| Crystal | Symmetry | Case | Method | Remark | Result |
|---|---|---|---|---|---|
| Mg2ZnSeS2 | Cmc21 | (010) surface, ending in Mg2ZnSeS2 over Mg2ZnSeS2 | r2SCAN | - | occupied surface-state energy referenced to the valence band top 0.19 eV; direction-averaged surface stress (tensile positive) 0.0 N/m |
| Ba2IrO4 | I41/acd | (001) surface, ending in O over Ba | r2SCAN | - | perpendicular relaxation of the outermost oxygen atoms away from the slab's central plane 0.01 angstrom |
| 4H-SiC | P63mc | Fe on Si's site, site 2b at 1/3 2/3 0.25 | r2SCAN with HSE06 band edges | - | (−/2−) double acceptor level above the valence band 3.13 eV; (−/2−) double acceptor level below the conduction band 0.01 eV |
| triclinic Bi₇Ta₃O₁₈ | P1, no. 1 | Co substituting for Ta, site 1a at 0.19 0.84 0.19 | r2SCAN with HSE06 band edges | further charges may be stable | unpaired electron number in the q = 0 state 2; unpaired electron number in the q = -1 state 1; unpaired electron number in the q = -2 state 0.00; unpaired electron number in the q = -3 state 3 |